Computed values

- ZnCu2Te3 [Imm2, no. 44]: r2SCAN+rVV10 magnetic moment per atom 0.00 μB per atom
- In3Cd2Co2Zr4 [P2/m, no. 10]: r²SCAN magnetic moment per atom 0.00 μB per atom